- bare a-HfO₂ surface, O atom (in C5H7O2; bonded to C, and to Hf of the surface; one of 2 alike) of reacted acetylacetone (enol) (split into C5H7O2 (on Hf) and H (on O)), coverage 0.84 per nm²: HSE06 ΔSCF on r2SCAN+rVV10 geometries (remark: not checked against measurements; one small patch, and a learned potential made the glass; other products may be lower) shift in oxygen 1s binding energy from that of oxygen bonded to carbon in acetylacetone vapor 0.41 eV
- amorphous indium-gallium oxide (2:1 In:Ga), O atom (of a hydroxyl; neighbours Ga at 1.92 Å (which has 4 O), Ga at 2.17 Å (5 O), In at 2.37 Å (6 O); H at 0.994 Å; 0.99 Å from the defect) at interstitial H (charge +1; as a hydroxyl; nearest metals Ga at 2.2 Å, Ga at 2.5 Å, In at 2.7 Å, In at 2.8 Å and Ga at 2.8 Å): HSE06 ΔSCF on r2SCAN geometries (remark: a learned potential made the glass; without the cell's charged background, about 0.2 eV higher per unit of positive charge) O 1s core-level binding energy shift relative to the O average in the defect-free film 1.65 eV
- amorphous In-Zn oxide (In:Zn = 1:2), O atom (of a hydroxyl; neighbours Zn at 1.98 Å (which has 4 O), Zn at 2.07 Å (4 O), Zn at 2.08 Å (4 O); H at 1.003 Å; 1.0 Å from the defect) at interstitial H (charge -1; as a hydroxyl; nearest metals Zn at 2.2 Å, Zn at 2.4 Å, Zn at 2.5 Å, Zn at 2.5 Å and Zn at 2.6 Å): r2SCAN ΔSCF (remark: a learned potential made the glass; it may ionize in a larger cell; metals trap two of the electrons, and in HSE06 such forms are almost never as stable as charge +1; includes a lasting rearrangement of the glass; without the cell's charged background, about 0.2 eV higher per unit of positive charge) O 1s core-level binding energy shift relative to the O average in the defect-free film 1.55 eV
- hydroxylated α-cristobalite SiO₂(101) (single silanols, 4.9 OH/nm²), O atom (in C12H21O5Ti; bonded to C and Ti; accepting an H bond from O; one of 2 alike) of the adsorbed product of the step O-Ti(C5Me5)(OMe)2* + O3 → O-Ti(OMe)2(C5Me5O3)* (earlier: Ti(C5Me5)(OMe)3 binds at O-H and loses OMe as MeOH), coverage 0.61 per nm²: r2SCAN ΔSCF on r2SCAN+rVV10 geometries (remark: not checked against measurements; the product may have lower forms) core-level O 1s binding-energy shift (relative to O bonded to C and Ti in gaseous Ti(C5Me5)(OMe)3) 0.92 eV, initial-state part of the O 1s shift (relative to O bonded to C and Ti in gaseous Ti(C5Me5)(OMe)3) 1.58 eV, final-state (screening) part of the O 1s shift (relative to O bonded to C and Ti in gaseous Ti(C5Me5)(OMe)3) -0.66 eV
- amorphous In-Ga-Zn oxide (In:Ga:Zn = 2:1:3), O atom (neighbours Zn at 1.90 Å (which has 4 O), In at 2.08 Å (5 O), In at 2.15 Å (6 O), In at 2.28 Å (6 O)), defect-free, quenched sample 3: r2SCAN ΔSCF (remark: not checked against measurements; a learned potential made the glass) O 1s core-level binding energy shift relative to the O average in the defect-free film -0.04 eV
- clean Rh(111) surface, O atom (in CO; bonded to C; one of 2 alike) of the adsorbed product of the step Co(C5H5)(CO)* → Co(C5H5)* + CO* (earlier: CoCp(CO)2 dissociates at its bond to CO), coverage 1.01 per nm²: PBEsol ΔSCF on r2SCAN+rVV10 geometries (remark: not checked against measurements; may be in another magnetic state; the product may have lower forms) ΔE_B(O 1s) + Φ(adsorbate-free surface), relative to gaseous (C5H5)Co(CO)2, O bonded to C -3.29 eV
- amorphous Al₂O₃ layer contacted on both sides by Pt(111), O atom (bonded to 4 Al at 1.82 to 2.16 Å; 2.8 Å into the amorphous Al2O3 from the electrode's outer plane) in a stack: r2SCAN ΔSCF (remark: atoms' shifts narrowly missed their lab check; one small model of the interface; the shift's zero is unsure by a few tenths of an eV) oxygen 1s binding energy minus its average over the amorphous Al₂O₃ region 3 to 5.5 Å away from the metal -0.19 eV
- Al₂O₃ on InGa₃Zn₂O₈ (both amorphous), added O atom (bonded to 1 Ga at 1.89 Å, 1 Zn at 2.02 Å and 2 In at 2.20 to 2.36 Å; 6.4 Å into the amorphous InGa3Zn2O8 from the interface) at interstitial O (charge 0; 6.4 Å into the amorphous InGa3Zn2O8 from the interface) in a stack: PBEsol ΔSCF on HSE06 geometries (remark: atoms' shifts narrowly missed their lab check; one small model of the interface; includes a wider rearrangement of the stack; atoms move off their sites) O 1s core-level shift with respect to the mean binding energy in the interior of a-InGa₃Zn₂O₈ without the defect -0.09 eV, initial-state O 1s CLS vs. the mean line of the defect-free a-InGa₃Zn₂O₈ interior 0.08 eV, final-state term in ΔE_B(O 1s), taking the interior mean of the defect-free amorphous InGa₃Zn₂O₈ as zero -0.17 eV
- bare β-Ga2O3(010), O atom (in OH; bonded to H, and to 2 Ga of the surface) of the adsorbed product of the step H2O → OH* + H* (H2O dissociates at a bond to H), coverage 0.73 per nm²: PBEsol ΔSCF on r2SCAN+rVV10 geometries (remark: not checked against measurements; the surface is metastable, as it has a lower form; the product may have lower forms) E_B(O 1s) − E_B(O 1s of O bonded to 2 H in gas-phase H₂O) -1.61 eV
- amorphous InGaZnO₄ quenched at 3 K/ps, O atom (neighbours Ga at 1.87 Å (which has 4 O), Ga at 1.88 Å (4 O), In at 2.21 Å (5 O)), defect-free, quenched sample 6: r2SCAN ΔSCF (remark: not checked against measurements; a learned potential made the glass) O 1s core-level binding energy shift relative to the O average in the defect-free film 0.10 eV
- hydroxylated (0001) surface of hexagonal La₂O₃ with 10.0 OH groups per nm², O atom (in CHO2; bonded to C; accepting an H bond from O) of reacted HCOOH (split into CHO2 (on La) and H (on O)), coverage 0.83 per nm²: r2SCAN ΔSCF on r2SCAN+rVV10 geometries (remark: its lab check passed, but had no case like this; one of several forms of this termination; the surface is metastable, as it has a lower form; the substrate's O line converged slowly; other products may be lower; a little less sure, as it converged slowly) E_B(O 1s) − E_B(substrate O 1s) 3.07 eV, O 1s final-state shift vs. the substrate line 1.77 eV
- Si(001) channel with La-doped HfO₂/SiO₂ as gate dielectric, O atom (bonded to 2 Si at 1.64 to 1.65 Å with an angle of 141°; 2.0 Å from the defect's centre; at the Si/SiO2 interface at the channel's lower face) at a Si dangling bond (backed by two Si and one O) with added F (charge 0; 0.2 Å into the amorphous SiO2 from the Si/SiO2 interface at the channel's lower face) in a stack: PBEsol ΔSCF on HSE06 geometries (remark: atoms' shifts narrowly missed their lab check; one small model of the interface) O 1s core-level shift relative to the same atom in the defect-free structure 0.14 eV, initial-state part of the defect-induced O 1s BE shift (same atom, with vs. without the defect) 0.11 eV, final-state term of ΔE_B(O 1s) relative to the same atom in the defect-free model 0.03 eV
- HfO₂ on In₃GaZn₂O₈ (both amorphous), O atom (bonded to 3 Hf at 2.13 to 2.23 Å; 2.4 Å from the defect's centre; 2.5 Å into the amorphous HfO2 from the interface) at an O vacancy (charge 0; 0.4 Å into the amorphous HfO2 from the interface) in a stack: PBEsol ΔSCF on HSE06 geometries (remark: atoms' shifts narrowly missed their lab check; one small model of the interface) O 1s core-level shift with respect to the mean binding energy in the interior of a-HfO₂ without the defect -0.11 eV, initial-state O 1s CLS vs. the mean line of the defect-free a-HfO₂ interior 0.09 eV, final-state term in ΔE_B(O 1s), taking the interior mean of the defect-free amorphous HfO₂ as zero -0.20 eV
- a-InGaZnO (In:Ga:Zn = 2:1:1), O atom (of a hydroxyl; neighbours Zn at 2.07 Å (which has 4 O), Zn at 2.07 Å (4 O), In at 2.45 Å (4 O); H at 0.971 Å; 0.97 Å from the defect) at interstitial H (charge -1; as a hydroxyl; nearest metals Zn at 2.4 Å, Zn at 2.4 Å, Ga at 2.8 Å, In at 2.9 Å and Ga at 3.0 Å): r2SCAN ΔSCF (remark: a learned potential made the glass; it may ionize in a larger cell; metals trap two of the electrons, and in HSE06 such forms are almost never as stable as charge +1; without the cell's charged background, about 0.2 eV higher per unit of positive charge) O 1s core-level binding energy shift relative to the O average in the defect-free film 0.30 eV
- amorphous indium-gallium oxide (1:5 In:Ga), O atom (neighbours Ga at 1.75 Å (which has 4 O), Ga at 1.76 Å (4 O); 1.56 Å from the defect) at an O vacancy (charge +2; the missing O was bonded to 2 Ga; nearest metals Ga at 2.7 Å, Ga at 2.7 Å, Ga at 2.9 Å, Ga at 2.9 Å and Ga at 3.4 Å): LAK ΔSCF on r2SCAN geometries (remark: not checked against measurements; a learned potential made the glass; includes a lasting rearrangement of the glass; without the cell's charged background, about 0.2 eV higher per unit of positive charge) O 1s core-level binding energy shift relative to the O average in the defect-free film -0.85 eV
- hydroxylated bixbyite In2O3(111), with 3.4 bridging OH per nm², O atom (in HO2; bonded to H and O, and to In of the surface) of the adsorbed product of the step OH* + H2O2 → OOH* + H2O, coverage 0.56 per nm²: HSE06 ΔSCF on r2SCAN+rVV10 geometries (remark: not checked against measurements; the product may have lower forms; less sure, as electrons probably drifted into a level that the hole pulls down) BE(O 1s) − BE(O 1s of O bonded to H and O in gaseous H₂O₂) -2.58 eV